Calculated properties

| Formula | Case | Method | Remark | Result |
|---|---|---|---|---|
| NH$_3$* → NH$_2$* + H* on Cp-precovered Mo(110) (1.7 Cp/nm²) | simulation cell of 1.75 nm² in the surface plane | rev-vdW-DF2 | this method missed its lab check on clean surfaces' barriers; any barrier to entering the layer is left out | transition-state level on the energy profile, with the gas-phase reactant as zero -0.16 eV |
| reaction AlH2(acac)* → AlH(acac)* + H* on Al-terminated θ-CuAl2(001) | acac: acetylacetonate | rev-vdW-DF2 | this method missed its lab check | transition-state level on the energy profile, with the gas-phase reactant as zero -1.48 eV |
| decomposition of surface-bound H$_2$O to surface-bound OH and H on Rh(111) with 7.9 coadsorbed O atoms per nm² | simulation cell of 1.01 nm² in the surface plane | optB88-vdW//rev-vdW-DF2 | the same calculation in rev-vdW-DF2 missed its lab check on clean surfaces' barriers; the barrier may be too high, as the path starts above the reactants' lowest state; the layer rearranges into a higher form than its reference, and a lower one may exist; the search may have missed a lower arrangement of the layer | transition-state level on the energy profile, with the gas-phase reactant as zero 1.64 eV; coverage-induced shift of the transition-state energy from its clean-surface value, both relative to the gas phase 1.20 eV |
| *AlHCl2 → *AlCl2 + *H over Ir(111) | - | optB88-vdW//rev-vdW-DF2 | the same calculation in rev-vdW-DF2 missed its lab check | transition-state level on the energy profile, with the gas-phase reactant as zero -2.80 eV |
| reaction Ni(tmeda)Cl2* → Ni(CH3N(CH2)CH2CH2N(CH3)CH3)Cl2* + H* on Al/Ni-terminated NiAl(110) precovered with 12.2 Al per nm² | 1.64 nm² cell, tmeda: tetramethylethylenediamine | rev-vdW-DF2 | this method missed its lab check on clean surfaces' barriers; only an estimate, as no saddle converged | transition-state level on the energy profile, with the gas-phase reactant as zero -1.23 eV |
| N$_2$H$_4$* → NH$_2$NH* + H* on Cp-precovered Ru(0001) (1.9 Cp/nm²) | simulation cell of 1.59 nm² in the surface plane | rev-vdW-DF2 | this method missed its lab check on clean surfaces' barriers; any barrier to entering the layer is left out | transition-state level on the energy profile, with the gas-phase reactant as zero -0.46 eV |
| the reaction Si3H8* → SiH3SiH2SiH2* + H* on Si-terminated C54-TiSi2(111) | - | RPBE//rev-vdW-DF2 | it probably has a faster way to split | transition-state level on the energy profile, with the gas-phase reactant as zero 0.55 eV |
| dissociation of adsorbed SiI$_2$ into SiI* and I* on Si-terminated t-MoSi$_2$(112) (tetragonal) | - | r²SCAN+rVV10//rev-vdW-DF2 | the same calculation in rev-vdW-DF2 missed its lab check | transition-state level on the energy profile, with the gas-phase reactant as zero -2.65 eV |
| reaction SiCl$_3$CH$_3$* → SiCl$_2$CH$_3$* + Cl* on Ru/Si-terminated CsCl-type RuSi(110) | - | RPBE//rev-vdW-DF2 | DFT didn't follow the whole path | transition-state level on the energy profile, with the gas-phase reactant as zero 1.44 eV |
| reaction Ru(acac)2(CO)2* → Ru(acac)2(CO)* + CO* on Al-terminated RuAl(100) precovered with 1.9 acac per nm² | 1.61 nm² cell, acac: acetylacetonate | r²SCAN+rVV10//rev-vdW-DF2 | the same calculation in rev-vdW-DF2 missed its lab check on clean surfaces' barriers; the barrier may be too high, as the path starts above the reactants' lowest state; the saddle has no imaginary mode on a rigid slab; any barrier to entering the layer is left out | transition-state level on the energy profile, with the gas-phase reactant as zero -1.79 eV |
| the reaction AlH2I* → AlH2* + I* on Al/Rh-terminated RhAl(110) | - | optB88-vdW//rev-vdW-DF2 | the same calculation in rev-vdW-DF2 missed its lab check; the barrier may be far too high, as the path may not begin at the reactant's lowest pose; the saddle is mainly another motion than the bond's breaking | transition-state level on the energy profile, with the gas-phase reactant as zero -2.51 eV |
| surface reaction Al(N(CH$_3$)$_2$)2(Me-amd)(ads) → Al(N(CH$_3$)$_2$)(Me-amd)(ads) + N(CH$_3$)$_2$(ads) on Al/Co-terminated CoAl(110) | Me-amd: N,N'-dimethylacetamidinate | RPBE//rev-vdW-DF2 | the program warned about an electronic state; a lower path, on which other bonds change too, may exist | transition-state level on the energy profile, with the gas-phase reactant as zero 1.07 eV |